DFT results

crystal  system  method  remark  elastic momentum-transfer cross section Qm at 100 eV [Å²]  elastic momentum-transfer cross section Qm at 300 eV [Å²]
single gas-phase pair of neutral O and La atoms  lowest-energy electronic solution found, classical scattering integral over the repulsive part of the pair potential, energy as ECM  scalar-relativistic CCSD(T)  not checked against measurements  3.00  1.91